DFT results

tungsten monocarbide (space group P-6m2), cleavage along the (10-10) plane, WC-type structure, cut between atomic planes 1.68 Å apart, with C outermost on one side and W on the other by RPBE on rescaled r2SCAN geometries (remark: not checked against measurements) → ideal work of separation to form two surfaces relaxed with (1×1) periodicity 6.26 J/m², rigid W_sep (both faces together, unrelaxed) 7.48 J/m², critical stress σc for rigid cleavage, estimated at the r²SCAN peak-stress opening 61.4 GPa
the aqueous reaction CH3C(O)OOH + Si(SiH3)3(SiH2OH) → CH3COOH + Si(SiH3)3(OSiH2OH), undissociated molecules at 1 mol/L in pure water, no explicit solvent by r2SCAN-D4/SMD//B3LYP-D4 (remark: checked against only a few measurements) → reaction free energy at 25 °C -480.5 kJ/mol
gaseous Mo(OSiF(OSiH3)2)Cl4 by ωB97X-D3(BJ) → permanent electric dipole moment (μ) 2.45 D
amorphous phase of In-Ga-Zn-O with 2:3:1 cation stoichiometry, Ga atom (with a share of the trapped electrons; neighbours O at 1.83, 1.88 and 1.94 Å; nearest metal Ga at 2.48 Å; 1.69 Å from the defect) at an O vacancy (charge 0; the missing O was bonded to 1 In and 2 Ga; nearest metals Ga at 1.4 Å, Ga at 1.7 Å, In at 2.3 Å, Ga at 3.5 Å and Zn at 3.6 Å) by HSE06 on r2SCAN geometries (remark: such values missed their lab check; a learned potential made the glass) → NQCC C_Q for Ga-71 -21.9 MHz, ηQ 0.49
diamond cubic Si (space group Fd-3m), N on Si's site next to Se on Si's site, charge +1, C3v symmetry, local vibrational mode: the only one, 2-fold degenerate by HSE06 at r2SCAN's lattice → harmonic wavenumber for a supercell of 64 lattice sites 698 cm^-1
metallic rhodium (space group Fm-3m), freestanding 1.14 nm thick membrane with (100) surface orientation, made, 6 atomic layers, with 6.9 N atoms/nm² adsorbed in an ordered layer on the top face, 300 K, current along [011] by r2SCAN (remark: not checked against measurements) → ballistic Landauer conductance per width 21.1 G₀/nm, ballistic conductance per unit area 1.43 ×10¹⁵ S/m², ratio of ballistic conductance per cross-sectional area to that of the bulk 0.619, electrical conductivity normalized to the bulk value for the same constant relaxation time 0.379, ballistic conductance normalized to the clean-film value in the same crystallographic direction 0.777
electron ionization of gaseous SiCl2(NH2)2 with neutral loss of SiCl2(NH2) to leave NH2⁺ and 2 free electrons by CCSD(T)//ωB97X-D3(BJ) (remark: not checked against measurements) → thermodynamic threshold (T = 0 K) 15.91 eV
D022-TiGa3, (100) top surface, current along [010], single crystal with fully diffuse surfaces by r2SCAN + a Boltzmann size-effect model (remark: not checked against measurements; its bulk resistivity comes from a calculation that missed its lab check) → ρ(295 K) of a square wire, w = h = 5 nm 45.0 micro-ohm cm, ρ(295 K) of a square wire, w = h = 10 nm 27.9 micro-ohm cm, ρ(295 K) of a square wire, w = h = 20 nm 19.2 micro-ohm cm